First-principles data

rSCAN predicts that TiPt2Al4 (space group R-3m) (remark: doubtful: it includes the strain energy of another functional's geometry) has a formation enthalpy of -0.94 eV per atom. DFT-HSE06 predicts that wolframite-type scandium orthotantalate has a V/N of 11.7 Å^3/atom.